DFT results

Compound; Symmetry; Theory; Result
In3CrO6; P21/c; r2SCAN+U; computed smallest direct band-gap energy Eg,dir 1.41 eV
monoclinic Ni1 Pt1 Sn2 Zr2; No. 6; HSE; "computed smallest direct band-gap energy Eg,dir 0.80 eV; computed band gap including spin-orbit coupling 0.53 eV; computed lowest direct bandgap including spin-orbit interaction 0.71 eV"